Within MACE-MPA-0 (machine-learned potential), Co6MoTi in P-6m2 is found to have a bulk modulus of 197 GPa.
Within Stillinger-Weber (force field), Hg3SSeTe in Imm2 is found to have a bulk modulus of 51 GPa.